When an In atom (neighbours O at 2.08, 2.12, 2.15, 2.22 and 2.31 Å; H at 1.91 Å; nearest metal Zn at 3.12 Å; 1.91 Å from the defect) at an O vacancy holding two H (charge +2; as one H on metal and a hydroxyl; the missing O was bonded to 4 In; nearest metals In at 2.3 Å, In at 2.3 Å, In at 2.3 Å, In at 2.6 Å and Ga at 3.6 Å) in low-density non-crystalline InGaZnO4 (mass density 5.53 g/cm³) is calculated with r2SCAN meta-GGA (remark: not checked against measurements; a learned potential made the glass; without the cell's charged background, about 0.2 eV higher per unit of positive charge; with the core hole its sign may differ), the In 1s XPS binding energy shift (initial-state approximation) referenced to the mean of all In sites in the defect-free film is 0.28 eV and the initial-state contribution to the In 1s binding energy shift, referenced to the same atom with no defect present is 0.77 eV.